covellite copper(II) sulphide; HSE; calculated electronic band gap: 0.0 eV
monoclinic LiTl2MnBr6 in #14; r2SCAN+U+rVV10; mean Li Bader volume: 3.9 Å^3; mean Tl Bader volume: 30.4 Å^3; mean Mn Bader volume: 10.9 Å^3; mean Br Bader volume: 34.1 Å^3